Simulation summary

Within DFT-r2SCAN, Cu2AgZn6 (C2/m) is found to have an ε_2 at 0.5 eV excluding the intraband (Drude) term of 86, an ε_2 at 0.75 eV excluding the intraband (Drude) term of 55, an ε_2 at 1 eV excluding the intraband (Drude) term of 36, an ε_2 at 1.25 eV excluding the intraband (Drude) term of 20, an ε_2 at 1.5 eV excluding the intraband (Drude) term of 16 and an ε_2 at 2 eV excluding the intraband (Drude) term of 25.
Within DFT-r2SCAN, orthorhombic Ag5Mg (Amm2, No. 38) is found to have an ε_2 at 3 eV excluding the intraband (Drude) term of 1.8 and an ε_2 at 5 eV excluding the intraband (Drude) term of 3.6.
Within DFT-r2SCAN, tetragonal Al2Cu4ScTi (P4/mmm, No. 123) is found to have an ε_2 at 3 eV excluding the intraband (Drude) term of 11 and an ε_2 at 5 eV excluding the intraband (Drude) term of 13.
monoclinic Pd8SeSi2 (C2/m, No. 12) was studied in DFT-r2SCAN, where its ε_2 at 3 eV excluding the intraband (Drude) term equals 11 and its ε_2 at 5 eV excluding the intraband (Drude) term equals 5.6.
Sn6As2Se3S (C2/m) was studied in r²SCAN+rVV10, where its ε_2 at 0.5 eV excluding the intraband (Drude) term equals 55, its ε_2 at 0.75 eV excluding the intraband (Drude) term equals 13, its ε_2 at 1 eV excluding the intraband (Drude) term equals 7.7, its ε_2 at 1.25 eV excluding the intraband (Drude) term equals 9.8, its ε_2 at 1.5 eV excluding the intraband (Drude) term equals 20 and its ε_2 at 2 eV excluding the intraband (Drude) term equals 50.
Within DFT-r2SCAN, tetragonal Ge3Ir4TaY2 (P-4m2, No. 115) is found to have an ε_2 at 0.5 eV excluding the intraband (Drude) term of 58, an ε_2 at 0.75 eV excluding the intraband (Drude) term of 27, an ε_2 at 1 eV excluding the intraband (Drude) term of 23, an ε_2 at 1.25 eV excluding the intraband (Drude) term of 17, an ε_2 at 1.5 eV excluding the intraband (Drude) term of 15 and an ε_2 at 2 eV excluding the intraband (Drude) term of 14.
tetragonal Hf2Pt2Sc (P4/mbm, No. 127) was studied in DFT-r2SCAN, where its ε_2 at 0.5 eV excluding the intraband (Drude) term equals 78, its ε_2 at 0.75 eV excluding the intraband (Drude) term equals 43, its ε_2 at 1 eV excluding the intraband (Drude) term equals 43, its ε_2 at 1.25 eV excluding the intraband (Drude) term equals 37, its ε_2 at 1.5 eV excluding the intraband (Drude) term equals 28 and its ε_2 at 2 eV excluding the intraband (Drude) term equals 19.
Ti2RhIr5 (Pbam) was studied in DFT-r2SCAN, where its ε_2 at 3 eV excluding the intraband (Drude) term equals 38 and its ε_2 at 5 eV excluding the intraband (Drude) term equals 7.5.